{"formula": "bare α-Al2O3(0001)", "case": "ordered monolayer of the phosphonic acid C11H25O3P (R-PO(OH)2 → RPO3H* + H*, R = undecyl, H* on a surface anion), 2.56 molecules per nm², 1 per cell", "xc": "rev-vdW-DF2", "remark": "this kind of calculation missed its lab check; such tilts were far too large; protons moved, so the layer isn't quite the equation's product; includes a rearrangement of the surface", "inclination of the molecular tails to the surface normal [°]": 63}
{"formula": "bare Co(0001)", "case": "ordered monolayer of the phosphonic acid C12H27O3P (R-PO(OH)2 → RPO3H* + ½ H2, R = dodecyl), 3.17 molecules per nm², 1 per cell", "xc": "rev-vdW-DF2", "remark": "this kind of calculation missed its lab check; such tilts were far too large", "inclination of the molecular tails to the surface normal [°]": 57}
{"formula": "pristine Cu(100)", "case": "ordered monolayer of the phosphonic acid C10H6F17O3P (R-PO(OH)2 → RPO3* + H2, R = 1H,1H,2H,2H-perfluorodecyl), 2.63 molecules per nm², 1 per cell", "xc": "rev-vdW-DF2", "remark": "this kind of calculation missed its lab check; such tilts were far too large", "inclination of the molecular tails to the surface normal [°]": 52}
{"formula": "bare monoclinic HfO2(-111)", "case": "ordered monolayer of the thiol C8H18S (R-SH → RS* + H*, R = octyl, H* on a surface anion), 2.29 molecules per nm², 1 per cell", "xc": "rev-vdW-DF2", "remark": "this kind of calculation missed its lab check; such tilts were far too large", "inclination of the molecular tails to the surface normal [°]": 70}
{"formula": "pristine m-WO3(001)", "case": "ordered monolayer of the phosphonic acid C12H11O3P (R-PO(OH)2 → RPO3H* + H*, R = biphenyl-4-yl, H* on a surface anion), 1.84 molecules per nm², 1 per cell", "xc": "rev-vdW-DF2", "remark": "this kind of calculation missed its lab check; such tilts were far too large; protons moved, so the layer isn't quite the equation's product", "inclination of the molecular tails to the surface normal [°]": 67}
{"formula": "H-terminated Ge(100)-(2×1) (one H per dimer atom)", "case": "ordered monolayer of the alkene C14H28 (Ge-H* + R-CH=CH2 → Ge-CH2CH2R*, R = dodecyl), 3.13 molecules per nm², 1 per cell", "xc": "rev-vdW-DF2", "remark": "this kind of calculation missed its lab check; such tilts were far too large", "inclination of the molecular tails to the surface normal [°]": 58}
{"formula": "bare Cu2O(111)", "case": "ordered monolayer of the phosphonic acid C6H6F9O3P (R-PO(OH)2 → RPO3H* + H*, R = 1H,1H,2H,2H-perfluorohexyl, H* on a surface anion), 3.23 molecules per nm², 1 per cell", "xc": "rev-vdW-DF2", "remark": "this kind of calculation missed its lab check; such tilts were far too large; a non-stoichiometric surface may be more stable; includes a rearrangement of the surface", "inclination of the molecular tails to the surface normal [°]": 43}
{"formula": "bare AlN(10-10) surface", "case": "ordered monolayer of the thiol C12H26S (R-SH → RS* + H*, R = dodecyl, H* on a surface anion), 3.24 molecules per nm², 1 per cell", "xc": "rev-vdW-DF2", "remark": "this kind of calculation missed its lab check; such tilts were far too large", "inclination of the molecular tails to the surface normal [°]": 52}
{"formula": "bare W(110)", "case": "ordered monolayer of the thiol C10H5F17S (R-SH → RS* + ½ H2, R = 1H,1H,2H,2H-perfluorodecyl), 3.54 molecules per nm², 1 per cell", "xc": "rev-vdW-DF2", "remark": "this kind of calculation missed its lab check; such tilts were far too large", "inclination of the molecular tails to the surface normal [°]": 31}
{"formula": "bare Ag(111)", "case": "ordered monolayer of the phosphonic acid C12H27O3P (R-PO(OH)2 → RPO3H* + ½ H2, R = dodecyl), 3.47 molecules per nm², 1 per cell", "xc": "rev-vdW-DF2", "remark": "this kind of calculation missed its lab check; such tilts were far too large", "inclination of the molecular tails to the surface normal [°]": 53}
{"formula": "pristine Mo(110)", "case": "ordered monolayer of the phosphonic acid C6H7O3P (R-PO(OH)2 → RPO3* + H2, R = phenyl), 3.58 molecules per nm², 1 per cell", "xc": "rev-vdW-DF2", "remark": "this kind of calculation missed its lab check; such tilts were far too large", "inclination of the molecular tails to the surface normal [°]": 11}
{"formula": "bare TiN(100) surface", "case": "ordered monolayer of the thiol C18H38S (R-SH → RS* + ½ H2, R = octadecyl), 3.74 molecules per nm², 1 per cell", "xc": "rev-vdW-DF2", "remark": "this kind of calculation missed its lab check; such tilts were far too large", "inclination of the molecular tails to the surface normal [°]": 48}
{"formula": "pristine Au(111)", "case": "ordered monolayer of the carboxylic acid C13H26O2 (R-COOH → RCOO* + ½ H2, R = dodecyl), 4.58 molecules per nm², 1 per cell", "xc": "rev-vdW-DF2", "remark": "this kind of calculation missed its lab check; such tilts were far too large; without the herringbone reconstruction", "inclination of the molecular tails to the surface normal [°]": 38}
{"formula": "pristine Ru(0001)", "case": "ordered monolayer of the carboxylic acid C12H24O3 (R-COOH → RCOO* + ½ H2, R = 11-hydroxyundecyl), 5.29 molecules per nm², 1 per cell", "xc": "rev-vdW-DF2", "remark": "this kind of calculation missed its lab check; such tilts were far too large", "inclination of the molecular tails to the surface normal [°]": 10}